DFT results

Formula & Symmetry & System & Method & Remark & Result \\
\hline
Zr2Ni2In & P4/mbm & (310) surface, no spin & r2SCAN meta-GGA & - & γ$_{surf}$ 1.93 J/m2 \\
NaTh$_{4}$Se$_{5}$ & #139 & - & r2SCAN meta-GGA & - & density 8.60 g/cm3; E$_{hull}$ (compound itself excluded from the hull) 16 meV atom⁻¹; cohesive energy E$_{c}$ 5.47 eV per atom; total DOS at the Fermi energy 0.49 per eV per atom \\
BaSrNiWO$_{6}$ & #216 & - & r²SCAN+U+rVV10 & - & mean atomic volume 12.7 Å³/atom \\
Pd$_{7}$Au$_{5}$ & #12 & - & OFR2 & - & calculated band-gap energy 0.00 eV \\
In$_{4}$TiO$_{8}$ & #12 & - & HSE06 hybrid DFT & - & calculated band-gap energy 3.22 eV \\
Pd$_{6}$Al$_{5}$ & #2 & spin polarization neglected & r2SCAN meta-GGA & - & density 7.83 g/cm3; cohesive energy E$_{c}$ 4.66 eV per atom; total DOS at the Fermi energy 0.342 per eV per atom \\
Bi4Ge3O12 & I-43d & - & HSE06 hybrid DFT & - & magnetization M 0.00 Bohr magnetons per atom \\
chalcopyrite copper indium selenide & - & oxygen interstitial defect (O$_\text{i}$) & the study of a defect (r²SCAN, against HSE06's band edges) & - & mid-gap defect formation energy in the most favourable chemical-potential limit 1.51 eV; midgap interstitial formation energy E$_{form}$ relative to the elemental phase -0.38 eV \\
AcAlO$_{3}$ & #221 & start: r²SCAN & G0W0@r²SCAN & - & minimum direct band gap E$_{g}$ (G0W0 on r2SCAN) 6.24 eV; difference between the direct and fundamental band gaps (G0W0 from r2SCAN) 0.00 eV \\
CaZrV$_{2}$O$_{8}$ & #119 & pair: Ca Zr & a learned potential & - & minimum MLIP antisite pair formation energy (cells relaxed with the MLIP, not with DFT) -0.13 eV; lowest alternative site-ordering energy with the crystal as zero, by MLIP on cells optimised with the MLIP and not DFT (smallest cells, or any cell when clearly below zero) -18 meV atom⁻¹ \\
Y16VMo15O48 & P-1 & - & r²SCAN+U & - & bulk modulus B 185 GPa \\
HoZnIn & P63/mmc & - & r2SCAN meta-GGA & 4f moments left out & magnetization M 0.00 Bohr magnetons per atom \\
SrCa$_{2}$P$_{2}$ & #164 & - & HSE06 hybrid DFT & - & formation enthalpy -1.25 eV per atom \\
spinel ZnGa2O4 & Fd-3m & - & G0W0@r²SCAN & - & calculated G0W0 band gap 4.98 eV \\
Ba$_{5}$Co$_{5}$O$_{14}$ & #5 & - & r²SCAN+U & the magnetic order is undecided & largest atomic magnetic moment 2.89 μB; spontaneous magnetization 0.32 T; energy gain of the FM state over the most stable alternative spin configuration 0.0 meV per magnetic atom \\
CaPtZn$_{2}$ & #62 & - & r2SCAN meta-GGA & - & bulk modulus B 86 GPa \\